A sheet of GeBi2Te4 (space group R3m) (1 layer) was studied in rVV10, where its energy of formation equals -0.11 eV/atom.

A 2D sheet of Sb2Se3 (space group Pnma) (2-layer slab) was studied in r2SCAN+D4, where its calculated smallest direct gap equals 1.101 eV. Measurements on bulk Sb2Se3 (orthorhombic, Pnma) find a smallest direct gap of 1.17 eV (298 K).

An As_C center (next to 3 Si and 1 Ta) in TaSiC2 (space group P3m1) (25% As substitution) was studied in GGA-PBE, where its density of states within about 0.4 eV of the Fermi level equals 0.324 states/eV per atom.

The (010) face of Cd5S3Se2 (space group Cm) (film 8.5 angstroms in thickness) was studied in PET-MAD-S 1.6 (machine-learned potential), where its surface energy equals 0.40 J/m2.